DFT results

ωB97M-V//ωB97X-D3(BJ) run on gas-phase dissociative ionization e⁻ + GeCl3(OPh) → GeCl3⁺ + OPh + 2 e⁻ (remark: not checked against measurements) finished: thermochemical threshold at 0 K = 11.31 eV